Computed values

Task: estimate the r2SCAN result for Ba2CrNbO6 (space group #194) (remark: without scattering by spins).
Answer: lattice thermal conductivity κ_a at 300 K from r2SCAN BTE calculations 5.37 W/m-K, lattice thermal conductivity along the b axis at 300 K (BTE, r2SCAN) 5.37 W/m-K, c-axis lattice thermal conductivity at 300 K from the Boltzmann transport equation with r2SCAN 5.02 W/m-K, direction-averaged phonon thermal conductivity of the isotopically pure crystal at 300 K from the Boltzmann transport equation with r2SCAN 5.31 W/m-K and largest principal value of the r2SCAN BTE lattice thermal conductivity tensor at 300 K 5.37 W/m-K

Task: estimate the PBEsol result for the (101) surface of LaPdSn (space group Pnma).
Answer: E_vac − E_F 2.9 eV

Q: What does G0W0 with spin-orbit coupling give for zircon-type LuVO4 (space group I41/amd)?
A: The theoretical band gap is 5.2 eV.
When LuVO4 (I41/amd) is measured, the band gap is 3.8 eV (single crystal).

Q: What does G0W0@r²SCAN give for BaMnTeO6 (space group #149) (start: r²SCAN)?
A: The QP gap E_g from r2SCAN-based G0W0 is 4.30 eV, the smallest same-spin direct gap from G0W0 on top of r²SCAN is 4.36 eV, the CBM spin splitting (G0W0, r²SCAN starting point) is 0.00 eV and the VBM spin splitting from G0W0 with an r2SCAN starting point is 0.00 eV.